clean Co(0001) surface, W atom (in Cl3OW; bonded to O and 3 Cl, and to 3 Co of the surface) of reacted WOCl4 (split into Cl3OW (on Co) and Cl (on Co)), coverage 1.19 per nm²
functional: PBEsol ΔSCF on r²SCAN+rVV10 geometries
remark: not checked against measurements; other products may be lower; less sure for a transition metal in a compound
work-function-corrected W 4f7/2 binding-energy shift (φ of the adsorbate-free surface added) relative to W coordinated by O and 4 Cl in the free WOCl4 molecule: -4.73 eV